First-principles data

In8Ge2Sb4SeS (Amm2)
functional: DFT-PBEsol
V/N: 31.5 Å³ per atom

Al3Ir (P4_2/mnm)
functional: MACE-MPA-0 (machine-learned potential)
V/N: 17.5 Å³ per atom

RhCuRu4Ti6 (I4/mmm)
functional: SevenNet-0 (machine-learned potential)
V/N: 14.7 Å³ per atom

Hf2V2C3 (C2/m)
functional: DFT-PBEsol
V/N: 11.8 Å³ per atom